First-principles data

Q: What does r²SCAN give for SrLaNi₂Sn₄ intermetallic (Amm2)?
A: The magnitude of the La quadrupole coupling constant is 23.4 MHz and the highest zero-field quadrupole resonance frequency of the La nuclei is 4.75 MHz.

Task: estimate the r²SCAN result for Sc₄TiO₄Se₄ (C2/m).
Answer: nearest-neighbour Ti–O distance 1.93 Å, nearest-neighbour Sc–O distance 2.06 Å, nearest-neighbour Ti–Se distance 2.57 Å and nearest-neighbour Sc–Se distance 2.90 Å

Q: What does r²SCAN+U give for gadolinium vanadium oxide (Gd₂V₂O₇) (C2)?
A: The hole mass along an axis tilted 11° from [101̄] is 2.7 m_e, the hole effective mass along the b axis is 6.0 m_e and the hole eff. mass (21° from ab-plane normal) is 6.5 m_e.

Q: What does HSE give for TlH₂PO₃ (Pna2₁)?
A: The calculated min. direct gap is 4.85 eV, the bandgap calculated with spin–orbit coupling (SOC) is 4.63 eV and the calculated SOC-corrected minimum direct gap is 4.63 eV.